Within rev-vdW-DF2, a (110) film of Zr2AsN (about 8 Å thick ({100} on the underlying cubic axes)) is found to have an electronic DOS in a window of about ±0.2 eV centered on the Fermi energy of 0.515 states/eV per atom.
the BaRh2Zn2 (100) surface [I4/mmm] (9.0 Å film) was studied in HISS, where its electronic DOS in a window of about ±0.2 eV centered on the Fermi energy equals 0.313 states/eV per atom.